A (110) slab of ThTi2O6 (C2/c) (top layer O, then O and Ti) was studied in r²SCAN, where its surface formation energy equals 0.9 J m-2.
Within HSE06, an O vacancy defect in WO3 (Pbcn) (8d site (0.22, 0.49, 0.01)) (remark: further charges may be stable) is found to have a (2+/+) double donor level above the valence band of 2.86 eV, a (2+/+) double donor level below the conduction band of 0.02 eV, a (+/0) donor level above the valence band of 2.88 eV and a (+/0) donor level below the conduction band of 0.00 eV.